Computed values

* trigonal CuGeSb2Te5 in P3m1: vdW-DF-C09 (remark: doubtful: it includes the strain energy of another functional's geometry) formation energy -0.05 eV per atom
* YSc2N3 in Immm, at 2 GPa: PET-OMAD-S (machine-learned potential) volume 12.1 Å³ per atom
* hexagonal GaYN2 in P-6m2: DFT-PBEsol lowest optical phonon at the zone centre (negative if imaginary) -283.1 cm⁻¹
* orthorhombic bismuth phosphate in Cmcm: DFT (LDA) mean electron effective mass 0.54 electron masses
* rock-salt ZrN in Fm-3m: DFT-PBEsol density 7.413 g/cm³, mean distance to the nearest neighbour 2.276 Å, lattice constant a 4.551 Å, mean distance from the Zr site to its 6 nearest neighbours 2.276 Å [expt.: density = 7.32 g/cm³ (cubic, 293 K), a = 4.567 Å (NaCl type)]
* tetragonal ordered HgSe0.8Te0.2 in I-4m2, [001] axis strained uniaxially by -2%: DFT-PBEsol energy relative to the unstrained cell 0.768 meV/atom, uniaxial stress, positive in tension -0.393 GPa
* trigonal YAlN2 in P3m1: HSEsol calculated band gap 2.88 eV
* tetragonal SnSi2 in I-4m2, (001) in-plane biaxial strain of -2.25%: DFT-PBEsol (remark: doubtful: the gap is so narrow that the bands may be crossed or inverted) calculated smallest direct gap 0.257 eV